First-principles data

Compound; Symmetry; Method; Result
Ir8Ca4As7; P2_1/m, #11; DFT-r2SCAN; "ε1 at 633 nm 5.5; imaginary relative permittivity (2nk) at 633 nm 17"
Ca2MnSbO6; P-1; r2SCAN+U; "computed minimum vertical gap between the valence and conduction bands 1.25 eV; computed band gap including spin-orbit coupling 1.12 eV"